Calculated properties

Q: What does DD-PBE0 give for F on O's site in amorphous In-Ga-Zn oxide (In:Ga:Zn = 5:1:6) (at an O site originally bonded to Zn at 1.99 Å, In at 2.05 Å, Zn at 2.12 Å, In at 2.31 Å) (remark: a learned potential made the glass; not checked against measurements; one site in one model; includes a lasting rearrangement of the glass)?
A: The E_CBM - E(+1/-1) is -0.92 eV.

Q: What does RPBE ΔSCF on r²SCAN+rVV10 geometries give for an O atom (in OH; bonded to H, and to 3 Ru of the surface) of reacted atomic O (turned into OH (with H from the slab, on Ru)) on Ru(0001), with a full layer of H in fcc hollows (coverage 0.99 per nm²) (remark: not checked against measurements; other products may be lower)?
A: The O 1s binding energy shift relative to O bonded to 2 H in gas-phase H2O, with the work function of the adsorbate-free surface added is -3.65 eV.